{"formula": "fcc Al Σ9 (221)/[1-10] symmetric tilt GB with Cd substituted for Al", "case": "one Cd atom per 0.48 nm² of boundary, pulled along its normal at 0 K with the lateral lattice held, 80-site bicrystal 5.6 Å across at its narrowest with boundaries 14 Å apart, strain counted from the clean bicrystal's length", "xc": "r²SCAN", "remark": "not fully relaxed", "radius of the largest void, to the nearest nucleus (at 21% strain) [Å]": 3.2, "largest lateral slip between neighbouring atoms (at 21% strain) [Å]": 1.3}